{"formula": "AlGa₂Hf", "sg": "I4/mmm", "case": "(213)-oriented surface", "xc": "r2SCAN meta-GGA", "E_surf [J m-2]": 1.46}
{"formula": "PtTe", "sg": "P-3m1", "case": "(0001)-oriented surface", "xc": "r²SCAN+D4", "E_surf [J m-2]": 0.19}
{"formula": "Li₈Te₁₂Th₃Zr", "sg": "C2", "case": "(100)-oriented surface", "xc": "r2SCAN meta-GGA", "E_surf [J m-2]": 0.59}
{"formula": "Ti2Co2GeTe", "sg": "I-42d", "case": "(100) surface, no spin", "xc": "r2SCAN meta-GGA", "E_surf [J m-2]": 2.05}
{"formula": "BiLi₃O₆Zn₂", "sg": "Fddd", "case": "(011)-oriented surface", "xc": "r²SCAN+rVV10", "E_surf [J m-2]": 0.94}
{"formula": "Bi₆IrO₁₂", "sg": "R-3", "case": "(0001)-oriented surface", "xc": "r2SCAN meta-GGA", "remark": "perhaps lowered by a distortion", "E_surf [J m-2]": 0.40}
{"formula": "Ba₂BiO₆Sb", "sg": "C2/m", "case": "(011)-oriented surface", "xc": "r2SCAN meta-GGA", "E_surf [J m-2]": 0.77}
{"formula": "C₄WZr₃", "sg": "P6₃/mmc", "case": "(10-10)-oriented surface", "xc": "r2SCAN meta-GGA", "E_surf [J m-2]": 2.42}
{"formula": "Ag₁₁As₃GaMoSe₁₆", "sg": "Pm", "case": "(10-1)-oriented surface", "xc": "r²SCAN+rVV10", "E_surf [J m-2]": 0.26}
{"formula": "Ge₃MoZr₄", "sg": "I4/mcm", "case": "(001)-oriented surface", "xc": "r2SCAN meta-GGA", "E_surf [J m-2]": 1.84}
{"formula": "AgF₈InZr", "sg": "P-1", "case": "(001)-oriented surface", "xc": "r2SCAN meta-GGA", "E_surf [J m-2]": 0.35}
{"formula": "La₄O₁₃Si₄", "sg": "P-1", "case": "(100)-oriented surface", "xc": "r2SCAN meta-GGA", "E_surf [J m-2]": 0.74}
{"formula": "Ni₃Si₅Tm₂", "sg": "Ibam", "case": "(121)-oriented surface, no spin", "xc": "r2SCAN meta-GGA", "E_surf [J m-2]": 1.65}
{"formula": "CdGeIn₂P₄", "sg": "Pmn2₁", "case": "(120)-oriented surface", "xc": "r²SCAN+rVV10", "E_surf [J m-2]": 0.76}
{"formula": "La3Al5O12", "sg": "Ia-3d", "case": "(100) surface", "xc": "r2SCAN meta-GGA", "E_surf [J m-2]": 1.39}
{"formula": "BaLa3Al4O12", "sg": "Im-3m", "case": "(211) surface", "xc": "r2SCAN meta-GGA", "E_surf [J m-2]": 1.35}
{"formula": "InMnPd₂", "sg": "Fm-3m", "case": "(331)-oriented surface", "xc": "r2SCAN meta-GGA", "E_surf [J m-2]": 1.32}
{"formula": "C₃N₄Ti₈", "sg": "R-3m", "case": "(01-12)-oriented surface", "xc": "r2SCAN meta-GGA", "E_surf [J m-2]": 1.72}
{"formula": "Cl₆MgZn₂", "sg": "I2₁2₁2₁", "case": "(312)-oriented surface", "xc": "r²SCAN+rVV10", "E_surf [J m-2]": 0.31}
{"formula": "Bi₂MoO₆", "sg": "Aea2", "case": "(111)-oriented surface", "xc": "r2SCAN meta-GGA", "E_surf [J m-2]": 0.58}
{"formula": "La₂O₇Zr₂", "sg": "Fd-3m", "case": "(211)-oriented surface", "xc": "r²SCAN+rVV10", "E_surf [J m-2]": 1.93}
{"formula": "BaClO₃V", "sg": "Pnma", "case": "(100)-oriented surface", "xc": "r2SCAN meta-GGA", "E_surf [J m-2]": 0.50}
{"formula": "karrooite (MgO₅Ti₂)", "case": "(023)-oriented surface", "xc": "r2SCAN meta-GGA", "E_surf [J m-2]": 0.87}
{"formula": "O₆Sr₂TaTl", "sg": "P2₁/c", "case": "(010)-oriented surface", "xc": "r2SCAN meta-GGA", "E_surf [J m-2]": 1.09}
{"formula": "IrMgO₄", "sg": "P2₁/c", "case": "(10-1)-oriented surface", "xc": "r2SCAN meta-GGA", "E_surf [J m-2]": 1.33}
{"formula": "Hf₉SeW₄", "sg": "P6₃/mmc", "case": "(21-30)-oriented surface", "xc": "r2SCAN meta-GGA", "E_surf [J m-2]": 1.92}
{"formula": "As₄Li₇V", "sg": "C2/c", "case": "(001)-oriented surface", "xc": "r²SCAN+rVV10", "E_surf [J m-2]": 0.72}
{"formula": "CaCl₄Cs₂", "sg": "I4/mmm", "case": "(110)-oriented surface", "xc": "r2SCAN meta-GGA", "E_surf [J m-2]": 0.24}
{"formula": "Ag₄Al₇GaNa₄O₁₆", "sg": "P1", "case": "(100)-oriented surface", "xc": "r2SCAN meta-GGA", "E_surf [J m-2]": 1.26}
{"formula": "KNbTe₂", "sg": "P-6m2", "case": "(11-20)-oriented surface", "xc": "r²SCAN+rVV10", "E_surf [J m-2]": 0.52}
{"formula": "CrGaO₄", "sg": "Cmcm", "case": "(010)-oriented surface", "xc": "r2SCAN meta-GGA", "E_surf [J m-2]": 0.43}
{"formula": "Co₆Cu₃LiO₁₂", "sg": "P-31m", "case": "(11-20)-oriented surface", "xc": "r2SCAN meta-GGA", "E_surf [J m-2]": 1.28}